At the r²SCAN+rVV10//rev-vdW-DF2 level, Ir(111) with adsorbed CHCHO (remark: the same calculation in rev-vdW-DF2 missed its lab check) shows an E$_f$ [CH$_4$(g)/H$_2$O(g)/H$_2$(g) reference] of 2.10 eV.

According to r²SCAN+rVV10, one H2O molecule in vitreous HfAl$_2$O$_5$ (at one supercell's bottleneck, with a closest H–O contact of 1.30 Å and its centre 1.73 Å from the nearest atom of the empty host) (remark: a learned potential made the glass; for the intact gas, which may also react with the glass) has a distance covered in the barrier-crossing hop of 0.8 Å, a max. net displacement of a matrix atom in the diffusion jump of 0.5 Å, an E$_m$ of that single hop from its higher-energy site (coarser settings) of 0.08 eV and a single-jump E$_a$ from the more stable side (coarser settings) of 0.15 eV.

At the ωB97X-D3(BJ) level, gaseous AuCl2⁻ (singlet, anion of: gold dichloride) shows a zero-point vibrational energy (ZPVE) of 0.054 eV.

According to r²SCAN+rVV10, one NH3 molecule in organosilicate glass (SiCOH) with CH3/Si = 1 (Si$_{22}$C$_{22}$O$_{33}$H$_{66}$ model) (guest at the transition state in a single cell's bottleneck, centred 2.1 Å from the closest atom of the undisturbed network, shortest nonbonded contact H···H = 2.14 Å) (remark: the glass is a bond-switching model; the gas only turns or shifts at the saddle; one of the path's saddles is unconfirmed, so the barrier may be too low; a lower path may be missing) has a guest harm. vib. freq. (highest, glass fixed) of 3570 1/cm, a 2nd highest harmonic vibrational wavenumber of the guest in the rigid glass of 3560 1/cm, a 3rd highest harmonic frequency of the guest (host atoms fixed) of 3440 1/cm, a 4th highest harmonic frequency of the guest (host atoms fixed) of 1650 1/cm, a 5th highest harmonic frequency of the guest (host atoms fixed) of 1630 1/cm and a 6th highest harmonic frequency of the guest (host atoms fixed) of 1060 1/cm.